Simulation summary

Sc2AlGaSiO8 [Cm]; DFT-PBEsol; average distance between Ga and its 6 nearest neighbours 2.000 Å; average distance between Al and its 6 nearest neighbours 1.944 Å